Task: estimate the r2SCAN+rVV10 result for SnAuAgSe₄ (Imma).
Answer: states at the Fermi level 0.28 per eV per atom

Q: What does r²SCAN give for RuNbTa₂ (Fm3̄m)?
A: The plasma frequency is 5.72 eV, the rms Fermi velocity is 6.01 ×10⁵ m/s and the resistivity times mean free path is 9.73 ×10⁻¹⁶ Ω m².

Task: estimate the r²SCAN result for InRh₈La₃ (R3m).
Answer: absorption of a small sphere in water (400 to 700 nm) 14 μm²/μm³ and absorption of a small sphere in water (700 to 1350 nm) 3.5 μm²/μm³

Task: estimate the r2SCAN+rVV10 result for BiCdSb (P1).
Answer: states at the Fermi level per eV per atom of its element (Cd 4d) 0.007, states at the Fermi level per eV per atom of its element (Bi 6s) 0.026, states at the Fermi level per eV per atom of its element (Bi 6p) 0.46, states at the Fermi level per eV per atom of its element (Sb 5s) 0.037 and states at the Fermi level per eV per atom of its element (Sb 5p) 0.37

Q: What does r2SCAN+rVV10 give for U₂InTl₃Se₆ (C2/m)?
A: The states at the Fermi level per eV per atom of its element (Se 4p) is 0.086.

Task: estimate the r²SCAN result for Al₄Pt₄Th₃ (Immm).
Answer: permittivity at 633 nm (ε1) 1.9 and permittivity at 633 nm (ε2) 18

Task: estimate the r²SCAN result for Al₅Cu₃Ba₂ (Ibam).
Answer: interband ε2 (0.5 eV) 66, interband ε2 (0.75 eV) 35, interband ε2 (1 eV) 34, interband ε2 (1.25 eV) 32, interband ε2 (1.5 eV) 20 and interband ε2 (2 eV) 13

Task: estimate the r2SCAN+rVV10 shifted to the HSE06 gap result for NbOF₃ (P4̄2₁m).
Answer: refractive index at long wavelengths 1.80, electronic permittivity 3.25, refractive index at 589 nm 1.84, birefringence at long wavelengths 0.344, birefringence at 589 nm 0.385 and Abbe number 32

Task: estimate the r²SCAN result for Al₃Mn₄Sc₂C₃ (C2/c).
Answer: log moment slope with log volume 2.51 and hydrostatic bulk modulus 112 GPa

Q: What does r2SCAN+rVV10 give for TiLi₃NaSe₄ (P4̄3m)?
A: The formation energy is -1.34 eV/atom.

Task: estimate the r²SCAN result for La2Zn3InAl4 (P-4m2).
Answer: unscreened plasma energy of free electrons 3.78 eV, least unscreened plasma energy over polarisations 2.90 eV, lowest plasmon 13.04 eV, sunlight absorbed by an opaque piece 40 %, daylight through a 10 nm film 17 % and width of hyperbolic range 0.00 eV

Q: What does r2SCAN+U+rVV10 give for MnPb₂NaBr₈ (P2/m)?
A: The volume is 31.6 Å³/atom.

Q: What does r2SCAN+U+rVV10 give for MnCuTlCl₆ (C2)?
A: The net magnetic moment is 0.56 μB/atom.

Task: estimate the r²SCAN result for PuRb₂O₅ (P4/mmm).
Answer: electrons per atom (filled shells, Rb 4p) 6.0, band centre from the Fermi level (filled shells, Rb 4p) -9.46 eV, electrons per atom (filled shells, Pu 6d) 1.7, band centre from the Fermi level (filled shells, Pu 6d) -3.66 eV, electrons per atom (filled shells, Pu 5f) 4.9 and band centre from the Fermi level (filled shells, Pu 5f) -2.04 eV

Q: What does r2SCAN+rVV10 shifted to the HSE06 gap give for SnSrF₄ (P4/nmm)?
A: The onset of direct absorption at 1 per μm is 4.54 eV, the calculated onset above band gap is 0.25 eV, the onset of direct absorption at 10 per μm is 4.55 eV, the direct absorption at 589 nm is 0.00 per μm and the efficiency of an ideal solar cell 0.5 μm thick by direct absorption is 0.0 %.

Task: estimate the r²SCAN result for CmRuCu (Imma).
Answer: volume 17.2 Å³/atom

Task: estimate the r²SCAN result for Al₇Zn₄Y₃ (C2/m).
Answer: states at the Fermi level per eV per atom of its element (Y 4d) 0.84, states at the Fermi level per eV per atom of its element (Zn 3d) 0.017 and states at the Fermi level per eV per atom of its element (Al 3p) 0.24

Q: What does r²SCAN give for Au6Zn7 (R-3m)?
A: The plasma frequency is 5.82 eV, the rms Fermi velocity is 9.43 ×10⁵ m/s, the resistivity times mean free path is 14.7 ×10⁻¹⁶ Ω m², the lowest plasma frequency is 5.39 eV, the highest plasma frequency is 6.03 eV and the resistivity times mean free path along best axis is 14.0 ×10⁻¹⁶ Ω m².

Task: estimate the r²SCAN result for TaYLi₄O₆ (C2).
Answer: mean electron effective mass 1.50 m_e

Task: estimate the GW (G₀W₀@r2SCAN) result for As₂SO₆ (P2₁2₁2).
Answer: calculated least direct gap 7.30 eV, quasiparticle weight at valence top 0.80, quasiparticle weight at conduction bottom 0.83, calculated band gap with spin-orbit coupling 7.00 eV and calculated least direct gap with spin-orbit coupling 7.27 eV

Q: What does r²SCAN give for Pd₈MgLa₃ (R3m)?
A: The states at the Fermi level per eV per atom of its element (La 5d) is 0.46, the states at the Fermi level per eV per atom of its element (La 4f) is 0.048 and the states at the Fermi level per eV per atom of its element (Pd 4d) is 0.17.

Task: estimate the r²SCAN result for Rb2Np3ZrO12 (R-3m).
Answer: electron mass (in the ab plane) 2.1 m_e

Q: What does r2SCAN+U+rVV10 give for Ni₂TeO₃Cl₂ (P2₁/m)?
A: The formation energy is -1.13 eV/atom.

Q: What does r2SCAN+rVV10 give for PbRb₃Ge₂Cl₉ (P3̄m1)?
A: The distance to the next valence band is 2.82 eV.

Task: estimate the r2SCAN+rVV10 result for Ba2RhSbN (P4/mmm).
Answer: field gradient Vzz (Sb) 40.5 ×10²¹ V/m², field gradient's asymmetry (Sb) 0.00, quadrupole coupling size (Sb) 532 MHz, highest NQR line (Sb) 160 MHz, field gradient Vzz (N) -6.39 ×10²¹ V/m² and field gradient's asymmetry (N) 0.00

Q: What does r2SCAN+rVV10 give for Cd₂NaCl₅ (Cmcm)?
A: The formation energy is -1.55 eV/atom.

Task: estimate the r2SCAN+rVV10 result for AcKSiSe₄ (P2₁/m).
Answer: volume 29.6 Å³/atom

Task: estimate the r2SCAN+rVV10 result for TcI3Cl (C2/m).
Answer: calculated least direct gap 0.72 eV and calculated band gap with spin-orbit coupling 0.60 eV

Q: What does HSE give for OsRu₃Ba₄O₁₂ (R3̄m)?
A: The calculated band gap is 1.30 eV.

Q: What does r²SCAN give for Sn₂AuRhLa (P4/nmm)?
A: The unscreened plasma energy of free electrons is 4.58 eV, the least unscreened plasma energy over polarisations is 3.44 eV, the lowest plasmon is 11.57 eV, the plasmonic quality −ε1/ε2 at 633 nm is 0.14, the sunlight absorbed by an opaque piece is 43 % and the daylight through a 10 nm film is 34 %.

Task: estimate the r²SCAN result for Y₁₁Pr₄S₂₂ (C2/m).
Answer: volume 24.1 Å³/atom

Q: What does r²SCAN give for Al₄CuRh₂ (P4/mmm)?
A: The electrons per atom (filled shells, Rh 4d) is 8.6, the band centre from the Fermi level (filled shells, Rh 4d) is -3.16 eV, the electrons per atom (filled shells, Cu 3d) is 9.7, the band centre from the Fermi level (filled shells, Cu 3d) is -3.93 eV, the electrons per atom (filled shells, Al 3p) is 2.1 and the band centre from the Fermi level (filled shells, Al 3p) is -4.05 eV.